Computed values

At the r²SCAN level, Nb4Si in P4/nbm shows a calculated density of 7.72 g/cm³, a signed distance to the hull of all other phases (positive above) of 87 meV/atom, a cohesive energy E$_{c}$ of 6.39 eV per atom and a DOS at the Fermi level of 0.75 per eV per atom. Experiment gives Nb4Si (phase not stated) a density of 8.01 g/cm³ (pycnometric).

According to r²SCAN, a (111)-oriented surface of Ti$_{3}$BC$_{2}$ in Cmcm has a surface energy γ of 2.05 J/m2.

According to r²SCAN, barium telluride in Cmcm has an enthalpy of formation of -2.00 eV per atom. As measured, BaTe (Fm-3m) has a formation enthalpy of -269.6 kJ/mol.

At the r²SCAN level, CeCoB4 in Pbam shows a net magnetic moment μ of 0.00 μB per atom.

According to r²SCAN, Mn$_{3}$Zn in P4/mmm has a calculated density of 6.59 g/cm³, a signed distance to the hull of all other phases (positive above) of 5 meV/atom, a cohesive energy E$_{c}$ of 2.85 eV per atom and a DOS at the Fermi level of 0.55 per eV per atom.

According to r²SCAN, indium suboxide in Pn-3m has a net magnetic moment μ of 0.00 μB per atom.

According to GGA-PBEsol, the (331) surface of TiPd2Zn in Fm-3m (remark: perhaps lowered by a distortion) has a surface energy γ of 1.81 J/m2.

According to r²SCAN, a (310)-oriented surface of antiperovskite Fe$_{3}$ZnN has a surface energy γ of 1.68 J/m2.

According to r²SCAN+U, LiMgZnCoMn$_{2}$O$_{8}$ in P4$_{3}$ has a mean atomic volume of 9.8 Å3/atom.

According to r²SCAN+rVV10, AcSbS$_{3}$ in Pna2$_{1}$ has a net magnetic moment μ of 0.00 μB per atom.

According to r²SCAN, a (210)-oriented surface of Mo$_{2}$Fe$_{3}$Si in P4$_{3}$32 has a surface energy γ of 2.83 J/m2.

At the HSE level, Mg$_{4}$Te$_{3}$S in Pmm2 shows a calculated band-gap energy of 2.65 eV.

At the HSE level, Sr2MgIrO6 in I4/m shows an enthalpy of formation of -2.09 eV per atom.

According to r²SCAN, SrCdHf$_{2}$O$_{6}$ in Pmn2$_{1}$ has a calculated density of 8.30 g/cm³, a signed distance to the hull of all other phases (positive above) of 29 meV/atom and a cohesive energy E$_{c}$ of 6.45 eV per atom.

At the r²SCAN+rVV10 level, SrSb2Te4 in Pnma shows a net magnetic moment μ of 0.00 μB per atom.

At the r²SCAN level, Ta13Ir12Cu2 in I4/mmm (remark: with spin-orbit coupling) shows a signed distance to the hull of all other phases (positive above) of 44 meV/atom.

According to r²SCAN, Fe$_{5}$N in P2/m has a mean atomic volume of 11.1 Å3/atom.

At the r²SCAN+rVV10 level, ZrTaV$_{2}$Se$_{6}$ in P2$_{1}$/m (remark: the magnetic order is undecided) shows a net magnetic moment μ of 0.34 μB per atom.

According to AFQMC on cohesion (against r²SCAN+rVV10), NaLi$_{5}$S$_{3}$ in Imm2 has an AFQMC correction to E$_{coh}$ of 0.02 eV per atom.

According to r²SCAN, La$_{2}$Mg$_{3}$Ge$_{3}$ in R-3m has an enthalpy of formation of -0.61 eV per atom.

At the r²SCAN+U level, YTi$_{15}$O$_{24}$ in P1 shows a mean atomic volume of 11.3 Å3/atom.

According to r²SCAN, magnesium metagermanate in C2/m has a compression modulus of 133 GPa. Experimentally, MgGeO3 (ilmenite, R-3) has a bulk modulus of 187 GPa (cubic-anvil XRD).

According to r²SCAN, Pt3AgO in P2/m has a calculated density of 16.09 g/cm³, a signed distance to the hull of all other phases (positive above) of 88 meV/atom, a cohesive energy E$_{c}$ of 4.70 eV per atom and a DOS at the Fermi level of 0.69 per eV per atom.

At the r²SCAN+rVV10 level, Ti2MnNiGeSi in Pmn21 shows a calculated density of 6.21 g/cm³, a signed distance to the hull of all other phases (positive above) of 60 meV/atom, a cohesive energy E$_{c}$ of 5.20 eV per atom and a DOS at the Fermi level of 0.47 per eV per atom.